| Crystal | Case | Functional | Remark | Molecular adsorption energy (negative if bound) [eV] |
|---|---|---|---|---|
| bare Mo(110) | MoCl5 adsorbed on a full inhibitor layer of (dimethylamino)dimethyl(3,3,3-trifluoropropyl)silane (bound by SiMe2(C2H4CF3)(NMe2) → SiC7H15NF3* + ½ H2; 2.0 per nm²), 1.54 nm² cell | optB88-vdW//r2SCAN+rVV10 | not checked against measurements; the adsorbed precursor is ionized, so this holds only at about one per cell | -2.00 |
| bare (110) face of tungsten | pentakis(dimethylamido)tantalum adsorbed on a full inhibitor layer of aniline (bound by aniline → C6H6N* + ½ H2; 2.7 per nm²), less one molecule per cell,, in-plane cell area 1.48 nm² | r2SCAN+rVV10 | not checked against measurements | -1.13 |
| bare Cu(111) | (benzene)(1,3-cyclohexadiene)ruthenium adsorbed on a full inhibitor layer of butanethiol (bound by BuSH → C4H9S* + ½ H2; 6.1 per nm²), 1.48 nm² cell | rev-vdW-DF2//r2SCAN+rVV10 | not checked against measurements | -0.35 |
| amorphous HfO2 with 6.7 OH per nm² | tetrakis(dimethylamido)hafnium adsorbed on a full inhibitor layer of isopropanol (bound by iPrOH + OH* → C3H7O* + H2O; 5.0 per nm²), less one molecule per cell,, 1.19 nm² cell | optB88-vdW//r2SCAN+rVV10 | not checked against measurements; one patch of a glass that a learned potential made | -0.94 |
| amorphous SiO2 with 4.1 OH/nm² | dicarbonyl(methylcyclopentadienyl)(nitrosyl)molybdenum adsorbed on a full inhibitor layer of (dimethylamino)trimethylsilane (bound by SiMe3(NMe2) + H* → SiC3H9* + C2H7N; 2.8 per nm²), in-plane cell area 1.45 nm² | rev-vdW-DF2//r2SCAN+rVV10 | not checked against measurements; one patch of a glass that a learned potential made; the slab has a lower form | -0.50 |
| bare Ru(0001) | tricarbonyl(trimethylenemethane)ruthenium adsorbed on a full inhibitor layer of FC6H4NH2 (bound by FC6H4NH2 → C6H5NF* + ½ H2; 2.5 per nm²), 1.57 nm² cell | optB88-vdW//r2SCAN+rVV10 | not checked against measurements | -0.79 |
| amorphous Al2O3 with 7.2 OH/nm² | Mo(CO)6 adsorbed on a full inhibitor layer of trimethoxy(phenyl)silane (bound by SiPh(OMe)3 + H* → SiC8H11O2* + CH4O; 1.8 per nm²), in-plane cell area 1.11 nm² | rev-vdW-DF2//r2SCAN+rVV10 | not checked against measurements; one patch of a glass that a learned potential made; the slab has a lower form | -0.44 |
| clean (100) surface of TiN | trimethylgallium adsorbed on a full inhibitor layer of butanethiol (bound by BuSH → C4H9S* + ½ H2; 5.6 per nm²), less one molecule per cell,, in-plane cell area 1.78 nm² | rev-vdW-DF2//r2SCAN+rVV10 | not checked against measurements; the reference layer relaxed to a lower form | -0.37 |
| AlN(0001), with NH2 on three in four of the top Al atoms and NH3 on the rest, carrying the product of Mo(MeCp)(CO)2(NO) → Mo(MeCp)(CO)(NO)* + CO | H2 adsorbed, in-plane cell area 1.00 nm² | ωB97M-V//r2SCAN+rVV10 | not checked against measurements; the polar slab has an unscreened field | -0.13 |
| bare (0001) face of cobalt | tricarbonyl(trimethylenemethane)ruthenium adsorbed on a full inhibitor layer of butylphosphonic acid (bound by BuPO3H2 → PC4H10O3* + ½ H2; 5.4 per nm²), less one molecule per cell,, in-plane cell area 1.47 nm² | optB88-vdW//r2SCAN+rVV10 | not checked against measurements | -0.86 |
| β-Si3N4(0001) terminated with 6.0 Cl/nm² and 6.0 NH/nm² | HfCl4 adsorbed, in-plane cell area 1.50 nm² | ωB97M-V//r2SCAN+rVV10 | not checked against measurements | -0.38 |
| (0001) face of 4H-SiC with a single hydrogen atom on every outermost silicon | MoF6 adsorbed, in-plane cell area 0.98 nm² | optB88-vdW//r2SCAN+rVV10 | not checked against measurements; an electron probably moves on adsorption; on the hexagonally stacked one of this polytype's two terraces | -0.30 |